[r2SCAN meta-GGA] RaMn2O3 (space group #12), neutral F at an interstitial site, 36 atoms per supercell, pure elements as reference: formation energy = -3.01 eV
[HSE06 hybrid DFT] MgGa2 (space group #227), neutral vacant Mg site, 48-site supercell, μ_Ga at the Ga-rich limit (remark: doubtful: it includes the strain energy of another functional's geometry): formation energy = 0.45 eV
[DFT (PBEsol)] IrPd3Ni4Si8 (space group #8), neutral H at an interstitial site, 32 atoms per supercell, pure elements as reference: formation energy = 0.68 eV
[OFR2] La2Ru2Al (space group #71), neutral vacant Ru site, 35 atoms per supercell, pure elements as reference (remark: doubtful: it includes the strain energy of another functional's geometry): formation energy = 0.79 eV